Calculated properties

When AgAuCs3I (space group C2/c) is calculated with PBE0 (remark: doubtful: it includes the strain energy of another functional's geometry), the formation energy referenced to the C2/c phases of Cs3Au2I and Cs3Ag2I is 1.121 meV atom⁻¹.